Computed values

[DFT (r2SCAN)] NdPdGa (space group Pnma): average Bader volume per Nd atom = 20.2 Å3, average Bader volume per Pd atom = 23.6 Å3, average Bader volume per Ga atom = 18.8 Å3
[DFT (r2SCAN)] Sr3In(BO3)3 (space group R-3): average Bader volume per Sr atom = 16.3 Å3, average Bader volume per In atom = 11.4 Å3, average Bader volume per B atom = 1.5 Å3, average Bader volume per O atom = 14.7 Å3
[DFT (r2SCAN)] Pt3GaB (space group R32): average Bader volume per Pt atom = 18.2 Å3, average Bader volume per Ga atom = 12.6 Å3, average Bader volume per B atom = 6.0 Å3
[r²SCAN+rVV10] Li3LuBr6 (space group C2): average Bader volume per Li atom = 3.9 Å3, average Bader volume per Lu atom = 13.8 Å3, average Bader volume per Br atom = 37.4 Å3
[DFT (r2SCAN)] ScGaO3 (space group Pnma): average Bader volume per Sc atom = 8.4 Å3, average Bader volume per Ga atom = 6.7 Å3, average Bader volume per O atom = 11.6 Å3
[r²SCAN+U+rVV10] Mn(OH)Cl (space group Pnma): average Bader volume per Mn atom = 10.8 Å3, average Bader volume per O atom = 15.2 Å3, average Bader volume per H atom = 2.5 Å3, average Bader volume per Cl atom = 27.7 Å3
[DFT (r2SCAN)] Mg15Zr (space group P-6m2): average Bader volume per Mg atom = 18.4 Å3, average Bader volume per Zr atom = 84.9 Å3
[DFT (r2SCAN)] Ti5Ge2Sb (space group I4/mcm): average Bader volume per Ti atom = 12.5 Å3, average Bader volume per Ge atom = 21.6 Å3, average Bader volume per Sb atom = 29.0 Å3
[r²SCAN+rVV10] La6CrGe2Se14 (space group P1): average Bader volume per La atom = 21.6 Å3, average Bader volume per Cr atom = 12.8 Å3, average Bader volume per Ge atom = 14.6 Å3, average Bader volume per Se atom = 31.2 Å3
[DFT (r2SCAN)] SrYPd4In2 (space group P-6m2): average Bader volume per Sr atom = 19.6 Å3, average Bader volume per Y atom = 15.4 Å3, average Bader volume per Pd atom = 23.6 Å3, average Bader volume per In atom = 22.1 Å3
[r²SCAN+rVV10] MgHg3S4 (space group P-43m): average Bader volume per Mg atom = 6.4 Å3, average Bader volume per Hg atom = 24.9 Å3, average Bader volume per S atom = 29.2 Å3
[DFT (r2SCAN)] Pd6Zn2Si (space group P-62m): average Bader volume per Pd atom = 16.2 Å3, average Bader volume per Zn atom = 11.4 Å3, average Bader volume per Si atom = 8.9 Å3